Formula, Symmetry, Case, Functional, Remark, Result
PbSnS2, R-3m, -, GGA-PBEsol, without LO-TO splitting, highest phonon wavenumber at q = 0 (without LO–TO splitting) 227 cm⁻¹
Sn₃WSSe₇, Pm, -, r2SCAN+rVV10, -, mean distance d_avg of the 6 nearest atoms from the Sn site 2.722 Å
SrSn₅Te₆, C2/m, -, optB86b-vdW, -, theoretical E_gap 0.37 eV
Mg₄AsPN₆, Cm, -, GGA-PBEsol, -, electron band mass 0.33 m0
LaLiOSe, P4/nmm, -, GGA-PBEsol, -, volume per atom 18.4 Å3/atom
SnGe₈Si₃, P3m1, -, DFT-LDA, -, volume per atom 22.4 Å3/atom
NbCoMo₄, Cmm2, biaxially strained by +0.8% in the (001) plane, r²SCAN, without LO-TO splitting, highest phonon wavenumber at q = 0 (without LO–TO splitting) 270 cm⁻¹
Fe₄CoGa, P4/mmm, -, GGA-PBEsol, -, net magnetization 1.71 Bohr magnetons per atom